MVS gives silver hexachlororhenate [Fm$\bar{3}$m] an energy at which optical absorption first reaches 10 per micrometre of 3.248 eV, a reflectance at 589 nm of 13.80 %, an optical constant n at 589 nm of 2.182, an imaginary part of the refractive index at 589 nm of 0.000, an optical constant n at 193 nm of 2.199 and an imaginary part of the refractive index at 193 nm of 0.926.
DFT (PBEsol) gives AgCuInTe$_{3}$ [Cm] a volume of 29.6 Å^3/atom.
SevenNet-l3i5+D3(BJ) (machine-learned potential) gives TeP$_{2}$O$_{6}$F$_{2}$ [P$\bar{3}$] a volume of 14.4 Å^3/atom.
DFT (r2SCAN) gives ScSn$_{2}$TaO$_{6}$ [Fm$\bar{3}$m] a theoretical minimum direct band gap of 2.220 eV.
DFT (r2SCAN) predicts that HfRh$_{4}$In$_{2}$Si [P4/mmm] has a volume of 15.6 Å^3/atom.
AM05 predicts that YScO$_{4}$ [Cm] has a harmonic average of the effective mass of holes over crystal directions of 1.889 m₀.
SevenNet-l3i5 (machine-learned potential) predicts that MnFePtNi$_{9}$ [P4mm] has an arithmetic mean of the Voigt and Reuss shear moduli of 77.63 GPa, a Hill Young's modulus E$_{H}$ of 206.1 GPa, an elastic stiffness coefficient c$_{11}$ of 262.1 GPa, an elastic stiffness coefficient c$_{12}$ of 171.8 GPa, an elastic stiffness coefficient c$_{13}$ of 165.6 GPa and an elastic stiffness coefficient c$_{33}$ of 263.9 GPa.
rigid-ion Morse (force field) predicts that rutile SnO2 [P42/mnm] (+1.6% uniaxial strain along [110], other dimensions held) has an E$_{strain}$ of 3.924 meV per atom and a uniaxial stress (tension positive) of 6.409 GPa.
hybrid DFT (HSE06) predicts that Zn4O3S [I-42m] has a ΔE$_{f}$ of -1.33 eV per atom.
DFT (r2SCAN) gives Cu2InAlS2Se2 [P1] (at 6 GPa) a theoretical bandgap of 1.23 eV.
DFT (r2SCAN) gives ScY$_{2}$AlGaN$_{5}$ [Cm] a crystal density of 4.628 g/cm3, an average nearest-neighbour interatomic distance of 2.019 Å, a lattice parameter a of 11.67 Å, a lattice parameter b of 3.451 Å, a cell length c of 8.431 Å and a lattice parameter β (conventional cell) of 124.6 °.
DFT (r2SCAN) predicts that beta-cobalt tetraborate (NM calculation) (remark: doubtful) has a ΔE vs. the FM-initialized calculation of 1435 meV per Co atom.